Simulation summary

GGA-PBE predicts that cubic intermetallic CePdZnIn [F-43m] has a mass density of 8.54 g/cc, an energy relative to the most stable decomposition products of 60 meV atom⁻¹, a cohesive energy per atom of 3.40 eV/atom and a DOS at E_F of 1.37 per eV per atom.

r²SCAN predicts that orthorhombic InN5P2Si [P212121] has a mass density of 4.32 g/cc and a cohesive energy per atom of 4.71 eV/atom.

r²SCAN+rVV10 gives tetragonal intermetallic Li2SrCd2 [I4/mmm] a mass density of 4.17 g/cc, an energy relative to the most stable decomposition products of 57 meV atom⁻¹, a cohesive energy per atom of 1.76 eV/atom and a DOS at E_F of 0.60 per eV per atom.

r²SCAN predicts that LaAcO3 [P3m1] has a mass density of 7.90 g/cc, an energy relative to the most stable decomposition products of 8 meV atom⁻¹ and a cohesive energy per atom of 6.83 eV/atom.

r²SCAN predicts that hexagonal AgTaS2 (silver tantalum sulfide) [P63/mmc] has a mass density of 7.75 g/cc, an energy relative to the most stable decomposition products of 18 meV atom⁻¹, a cohesive energy per atom of 5.08 eV/atom and a DOS at E_F of 0.14 per eV per atom.

r²SCAN predicts that monoclinic RuIrSb2 (ruthenium iridium antimonide) [P21/m] has a mass density of 11.89 g/cc, a cohesive energy per atom of 4.83 eV/atom and a DOS at E_F of 0.202 per eV per atom.

r²SCAN gives Ag2IrNbS4 [R3m] a mass density of 6.70 g/cc, an energy relative to the most stable decomposition products of 31 meV atom⁻¹ and a cohesive energy per atom of 4.54 eV/atom.

As measured, PtAl (P213) has a density of 12.8 g/cm³ (X-ray). GGA-PBE gives PtAl [P-6m2] a mass density of 12.08 g/cc, an energy relative to the most stable decomposition products of 237 meV atom⁻¹, a cohesive energy per atom of 5.28 eV/atom and a DOS at E_F of 0.25 per eV per atom.

r²SCAN+U gives orthorhombic perovskite CoO3Y a mass density of 6.35 g/cc.

r²SCAN+rVV10 gives LuAl3C3 [P63/mmc] a mass density of 5.75 g/cc, an energy relative to the most stable decomposition products of -87 meV atom⁻¹ and a cohesive energy per atom of 6.05 eV/atom.

In experiments on NbO4Y (C2/c), the density is 5.52 g/cm³. r²SCAN+rVV10 gives fergusonite NbO4Y a mass density of 5.58 g/cc, an energy relative to the most stable decomposition products of -118 meV atom⁻¹ and a cohesive energy per atom of 7.27 eV/atom.

r²SCAN gives barium monoferrite (BaFe2S4) [I4/m] a mass density of 3.90 g/cc, an energy relative to the most stable decomposition products of 9 meV atom⁻¹ and a cohesive energy per atom of 4.48 eV/atom.

r²SCAN predicts that hexagonal FSTm [P63/mmc] has a mass density of 6.51 g/cc and an energy relative to the most stable decomposition products of 26 meV atom⁻¹.

r²SCAN+rVV10 gives cubic intermetallic Ba4PtCd3 [Im-3m] a mass density of 6.67 g/cc, an energy relative to the most stable decomposition products of 99 meV atom⁻¹, a cohesive energy per atom of 2.75 eV/atom and a DOS at E_F of 0.73 per eV per atom.

Experiment gives OsSb2 (Pnnm) a density of 11.45 g/cm³ (loellingite). r²SCAN gives OsSb2 [Pnnm] a mass density of 11.07 g/cc, an energy relative to the most stable decomposition products of -61 meV atom⁻¹ and a cohesive energy per atom of 4.46 eV/atom.

r²SCAN gives rhombohedral Pb2BeO3 (lead beryllium oxide) [R32] a mass density of 6.39 g/cc and an energy relative to the most stable decomposition products of 102 meV atom⁻¹.